Calculated properties

| formula | symmetry | system | theory | remark | result |
|---|---|---|---|---|---|
| CsBrF4 | Immm | - | r2SCAN | - | averaged Cs self-IFC 30 N/m; averaged Br self-IFC 364 N/m; averaged F self-IFC 89 N/m |
| Y(CN2)F | P21/m | at 300 K | r2SCAN | - | phonon thermal conductivity 6.3 W/m-K; isotope-pure lattice thermal conductivity (LTC) 6.3 W/m-K; κ$_{lat}$ (grain size 100 nm) 4.6 W/m-K; lattice thermal diffusivity (D$_{lat}$) 2.6 mm²/s; volumetric specific heat at constant volume 2.40 MJ/(m³ K); heat-capacity-weighted anharmonic linewidth (% of frequency) 1.9 |
| orthorhombic AlPS$_{4}$ | No. 23 | - | r2SCAN+rVV10 | - | root-mean-square displacement of Al along one axis at 298 K 0.160 angstrom; root-mean-square displacement of P along one axis at 298 K 0.143 angstrom; root-mean-square displacement of S along one axis at 298 K 0.169 angstrom |
| Ca2Sn3O8 | C2/m | holes | r2SCAN with spin–orbit coupling | The holes are so heavy that they may hop rather than move in bands, which the calculation assumes | thermopower at 600 K for a doping level of 1e+18 cm⁻³ 850 uV/K; thermopower at 600 K for a doping level of 1e+19 cm⁻³ 652 uV/K; thermopower at 600 K for a doping level of 1e+20 cm⁻³ 453 uV/K; thermopower at 600 K for a doping level of 1e+21 cm⁻³ 255 uV/K |
| orthorhombic O$_{3}$SnSr | No. 62 | Sn 3d5/2 core level | HSE06 | - | binding energy with respect to the top of the valence band 480.81 eV |
| cubic Cd$_{3}$Se$_{4}$Zn | No. 215 | - | r2SCAN+rVV10 and r2SCAN | - | effective e$_{33}$ along the optimum direction 0.22 C/m²; largest longitudinal piezoelectric modulus d 4.3 pC/N; largest shear piezoelectric strain coefficient 7.5 pC/N; magnitude of the hydrostatic piezoelectric strain constant 0.0 pC/N; maximum longitudinal piezoelectric voltage coefficient g$_{33}$* 49.0 mV m/N; square of the maximum thickness-mode electromechanical coupling factor 0.6 % |
| orthorhombic AgK$_{2}$Sb | No. 63 | mobile electrons | r2SCAN with spin–orbit coupling | - | thermopower at 300 K for a doping level of 1e+18 cm⁻³ -408 uV/K; thermopower at 300 K for a doping level of 1e+19 cm⁻³ -217 uV/K; thermopower at 300 K for a doping level of 1e+20 cm⁻³ -72 uV/K; thermopower at 300 K for a doping level of 1e+21 cm⁻³ -47 uV/K |
| CoPt3 | Pm-3m | - | r2SCAN | - | vib. free energy (50 K) 25 meV/atom; vib. free energy (100 K) 20 meV/atom; vib. free energy (200 K) -2 meV/atom; vib. free energy (298 K) -36 meV/atom; vib. free energy (600 K) -183 meV/atom; vib. free energy (1000 K) -437 meV/atom |